Within r2SCAN, monoclinic TaInO₄ (#14) is found to have a mean distance from In to its 7 nearest neighbours of 2.330 Å.
monoclinic InSeO₃F (#11) was studied in r2SCAN, where its mean distance from In to its 7 nearest neighbours equals 2.196 Å.